Q: What does DFT-PBE give for Re3B in #63 (-2.4% [100] uniaxial strain, lateral dimensions fixed)?
A: The electronic DOS in a window of about ±0.2 eV centered on the Fermi energy is 0.540 states/eV per atom and the applied uniaxial stress (σ > 0 for tension) is -15.86 GPa.

Q: What does hybrid DFT (HSE06) give for ordered Ba0.5Ca0.5ReH9 in #164 (uniaxial [0001] strain of +1.2%)?
A: The calculated E_g^dir is 4.684 eV.

Q: What does PET-OMat-S (machine-learned potential) give for Ti2NP in #166?
A: The lowest optical-branch frequency at the BZ center (negative for an imaginary mode) is 209.8 1/cm.

Task: estimate the PET-OMAD-S (machine-learned potential) result for MoHfN2 in #164 (remark: without LO-TO splitting).
Answer: top zone-centre optical mode 536 1/cm

Q: What does DFT (r2SCAN) give for SnZrMg2O6 in #123?
A: The calculated E_g^dir is 1.714 eV.

Q: What does HSE06@PBE give for triclinic CaGe2O5 (uniaxial [010] strain of +3%)?
A: The calculated electronic band gap is 4.01 eV.

Q: What does DFT-PBE give for an atomically thin sheet of ScBi2SbTe6 (remark: doubtful)?
A: The valence band maximum below the vacuum level is 5.49 eV.

Task: estimate the rSCAN result for PtCo2Fe3 in #164.
Answer: calculated electronic band gap 0.00 eV

Task: estimate the DFT (LDA) result for BiCd2AsS6 in #162 (remark: doubtful: the gap is so narrow that the bands may be crossed or inverted).
Answer: calculated E_g^dir 0.131 eV

Q: What does DFT-PBEsol give for titanium aluminum carbide 312 (Ti3AlC2) in #194 (ε_biax = +1% in the (0001) plane, all other strains zero)?
A: The electronic DOS in a window of about ±0.4 eV centered on the Fermi energy is 0.323 states/eV per atom, the energy relative to the unstrained structure is 3.363 meV per atom and the mean in-plane stress σ_∥ (positive = tensile) is 4.322 GPa.

Q: What does MACE-MPA-0 (machine-learned potential) give for GaTlSeTe in #127?
A: The mean atomic volume is 30.5 A^3/atom.

Task: estimate the HSE06@PBE result for yttrium orthoaluminate (YAlO3) in #155.
Answer: calculated E_g^dir 6.419 eV

Task: estimate the DFT-PBE result for CoLaSb in #194.
Answer: heat of formation -0.63 eV atom⁻¹

Q: What does DFT-PBE give for GaAlNP in P3m1?
A: The heat of formation is -0.44 eV atom⁻¹.

Task: estimate the revPBE result for ordered ScIn0.5Ga0.5O3 in #146 (uniaxial [0001] strain of -1%) (remark: doubtful).
Answer: direction-averaged hole mass m_h (harmonic mean) 1.462 m₀

Task: estimate the PET-OMat-S (machine-learned potential) result for Ni2H in #166 (uniaxial [0001] strain of -1%).
Answer: mean atomic volume 7.8 A^3/atom

Task: estimate the DFT-PBEsol result for ordered Si0.5Ge0.5 in #8.
Answer: heat of formation 0.01 eV atom⁻¹

Q: What does DFT (r2SCAN) give for Hf5C5O2 in #12 (lattice parameters set to Hf5N5O2 values)?
A: The electronic DOS in a window of about ±0.4 eV centered on the Fermi energy is 0.192 states/eV per atom.

Q: What does PBE+D3(BJ) give for LaSbN2I2 in Pmm2 (at 4 GPa)?
A: The mean atomic volume is 24.2 A^3/atom.

Task: estimate the DFT-PBEsol result for Hf2NbTiO8 in P-42m (+1.5% biaxial strain in the (001) plane) (remark: doubtful).
Answer: electronic DOS in a window of about ±0.4 eV centered on the Fermi energy 0.372 states/eV per atom

Q: What does revPBE give for alpha-gallium nitride?
A: The lowest optical-branch frequency at the BZ center (negative for an imaginary mode) is 126.9 1/cm.

Task: estimate the vdW-DF-cx result for Cu3Au-type Ir3Nb.
Answer: elastic constant C44 274.5 GPa, Poisson's ratio (Hill) 0.239, polycrystalline P-wave velocity 5.859 km s⁻¹, v_t (polycrystal) 3.432 km s⁻¹ and Θ_D (elastic) 462.2 K

Q: What does PET-OMAD-S (machine-learned potential) give for Al2YLaO6 in #155 ((0001) in-plane biaxial strain of +2.4%)?
A: The mean atomic volume is 11.0 A^3/atom.

Q: What does DFT-PBEsol give for NbLiS2 in #187 ((0001) in-plane biaxial strain of -0.5%)?
A: The lattice parameter a is 3.270 Å, the c-axis length is 26.76 Å, the mass density is 4.394 g/cm^3, the average nearest-neighbor distance is 2.461 Å, the minimum first-shell coordination distance d_min of Nb is 2.463 Å and the longest center-to-vertex distance in the Nb coordination polyhedron is 2.528 Å.

Q: What does DFT-PBE give for Pd2NiGe2Si in P-4m2?
A: The electronic DOS in a window of about ±0.2 eV centered on the Fermi energy is 0.307 states/eV per atom.

Task: estimate the PBE+D3(BJ) result for TiSnS4 in P3m1 (at 0.5 GPa).
Answer: (V − V_0)/V_0 -1.406 %

Task: estimate the DFT (r2SCAN) result for B2 MgLi (remark: without LO-TO splitting).
Answer: top zone-centre optical mode 334 1/cm

Q: What does DFT-PBEsol give for PdCo3 in #164?
A: The mean atomic volume is 11.6 A^3/atom.

Q: What does DFT-PBEsol give for W3Ti3C5 in #8 ((001) in-plane biaxial strain of +1.6%)?
A: The longest center-to-vertex distance in the C coordination polyhedron is 2.213 Å and the out-of-plane strain ε_⊥ for the (001) orientation is -0.986 %.

Q: What does GLLB-SC give for Hf2ZrTiO8 in Cm (remark: doubtful)?
A: The direction-averaged hole mass m_h (harmonic mean) is 3.741 m₀.

Task: estimate the DFT (LDA) result for ordered CdTe0.25S0.75 in #215 (uniaxial [111] strain of +2.4%).
Answer: mean atomic volume 26.7 A^3/atom

Q: What does PET-MAD-S 1.6 (machine-learned potential) give for HfZr2Ta3N6 in Pmm2 (-0.5% biaxial strain in the (010) plane)?
A: The energy relative to the unstrained structure is 0.870 meV per atom and the mean in-plane stress σ_∥ (positive = tensile) is -2.514 GPa.